Computed values

Formula	System	Theory	Remark	Result
a free-standing (001) film of 8 cation layers cut from monoclinic (P21/c) ZrO2	with 2 H2O taken up on each face per 27 Å² cell	r2SCAN+rVV10	not checked against measurements; sensitive to the arrangement of H; the k-mesh can miss a band edge	electron affinity (from the bulk band edge, mean of both faces) 2.25 eV
a free-standing (010) film of 6 cation layers cut from polar orthorhombic (Pca21) HfO2	polar axis c, bare	HSE06 on r2SCAN+rVV10 geometries	not checked against measurements; the k-mesh can miss a band edge	electron affinity (from the bulk band edge, mean of both faces) 2.42 eV
a free-standing (001) film of 6 cation layers cut from brookite (Pbca) TiO2	indexed on a 9.2 × 5.4 × 5.1 Å cell, with 3 H2O taken up on each face per 50 Å² cell	one-shot HSE06 on r2SCAN+rVV10 orbitals and geometries	not checked against measurements; sensitive to the arrangement of H; one-shot gaps come out too wide in this compound; the k-mesh can miss a band edge	electron affinity (mean of both faces) 3.34 eV; calculated band gap (counting any surface states) 4.33 eV
free-standing rutile (P42/mnm) SnO2(001) slab with 11 cation layers	nothing adsorbed on either face	r2SCAN+rVV10	not checked against measurements; the k-mesh can miss a band edge	electron affinity (from the bulk band edge, mean of both faces) 4.83 eV